DFT results

r²SCAN gives MgPt2In (Cmcm) an electron-phonon coupling parameter of 0.244 and an electron mean free path λ (300 K) of 23.46 nm.